DFT results

Task: estimate the ωB97M-V/SMD//B3LYP-D4 result for the intermediate in the aqueous oxidation of the Si-Ge bond of SiH2-Ge on an edge of a ten-atom cage cut from silicon and capped with H, as on a (100) face, with Si elsewhere (a cluster model of SiGe) by H2O2 (3 further explicit waters, etchant at 1 mol/L, multistep oxidation; at this point: adduct).
Answer: Wiberg bond index (WBI) for the Si-Ge bond to the departing group 0.71, IAO partial charge of the central Si 0.55 e, intrinsic atomic orbital (IAO) charge of the departing germanium -0.23 e and Wiberg bond order (WBO) of the new silicon–oxygen bond 0.36